Within PBEsol + Boltzmann transport with a constant mean free path, CuCo2S4 in Fd-3m (r2SCAN structure) (remark: the same calculation in r2SCAN missed its lab check) is found to have a nH(295 K) from the magnitude of the mean Hall coefficient of 3.23 ×10²² cm⁻³ and a Hall mobility μH at 295 K per nanometer of mean free path of 0.922 cm²/(V s).

Ge-doped InGaZnO4 (R3m, 6.25% of Zn sites, 7.7×10²⁰ cm⁻³) (host crystal with unmixed Ga and Zn layers at its undoped r2SCAN lattice constants, regularly spaced neutral dopants, without spin-orbit effects) was studied in r2SCAN meta-GGA (remark: the same calculation in HSE06 missed its lab check), where its calculated dopant-induced band-gap change ΔEg between host-derived band edges equals -0.038 eV.

Within r2SCAN on HSE06 geometries, C replacing N neighboring C replacing N in Si2N2O in Cmc21, orthorhombic (charge +1, spin 1/2, about C1 symmetry, nucleus: O with 2 Si at 1.59 to 1.63 Å, 2.77 Å from the atom with the most spin) (remark: this charge is never the stable one; in a test radical the isotropic part was over 25% off the all-electron value) is found to have a ¹⁷O Fermi contact term of -26.7 MHz and an anisotropic ¹⁷O hyperfine coupling constant b (A∥ = a + 2b) of -4.14 MHz.

Within r2SCAN on r2SCAN+rVV10 geometries, intact adsorbed BCl3 on am-Al2O3 with a surface F concentration of 7.2 at./nm² (0.90 nm⁻² coverage) (remark: one small patch, and a learned potential made the glass; the surface is metastable, as it has a lower form; partly dissociated, with a bond stretched by over 18%; at best metastable, as a reacted form is lower; a bond of the surface opens) is found to have a change in the vacuum energy level from the adsorbate-free to the adsorbate-covered surface of 0.14 eV.